AgAuZnGeTe4 (No. 82) was studied in PET-OMAD-S (machine-learned potential), where its E_f equals -0.07 eV atom⁻¹.
Mg2FeCu3 (R-3m) was studied in DFT (r2SCAN) (remark: not the ground state), where its E_f equals 0.02 eV atom⁻¹.
PbZn4S3Se2 (No. 12) was studied in PET-OMAD-S (machine-learned potential), where its E_f equals -0.48 eV atom⁻¹.
Within BEEF-vdW, Bi2SbTe3 (P-3m1) (remark: doubtful: it includes the strain energy of another functional's geometry) is found to have an E_f of -0.18 eV atom⁻¹.
Li2CeN2 (No. 164) was studied in r2SCAN+D4, where its E_f equals -1.22 eV atom⁻¹.
Within DFT-PBEsol, Y2Hf3ZrRh6 (No. 107) is found to have an E_f of -0.84 eV atom⁻¹.
Ta8Si (No. 139) was studied in hybrid DFT (HSE06), where its E_f equals -0.13 eV atom⁻¹.
TiZr2C2 (Immm) was studied in DFT (r2SCAN), where its E_f equals -0.82 eV atom⁻¹.
CaMgZr2O6 (No. 31) was studied in DFT-PBEsol, where its E_f equals -3.26 eV atom⁻¹.
Within DFT (r2SCAN), TiNi6Si (No. 123) is found to have an E_f of -0.45 eV atom⁻¹.
Y2S2Se (No. 166) was studied in rMS-RPBEl (remark: doubtful: it includes the strain energy of another functional's geometry), where its E_f equals -1.98 eV atom⁻¹.
Within hybrid DFT (HSE06), Cs2ZnCdAs2 (No. 115) is found to have an E_f of -0.47 eV atom⁻¹.
Ru3Ga2B2 (Cmmm) was studied in DFT-PBEsol, where its E_f equals -0.25 eV atom⁻¹.
C2N2Te (No. 64) was studied in DFT-PBEsol (remark: doubtful: it includes the strain energy of another functional's geometry), where its E_f equals 0.74 eV atom⁻¹.
Within DFT-PBEsol, Ta3TiC2Ge2 (No. 156) is found to have an E_f of -0.66 eV atom⁻¹.
ZrPdCuTl (F-43m) was studied in RPA@r2SCAN, where its E_f equals -0.36 eV atom⁻¹.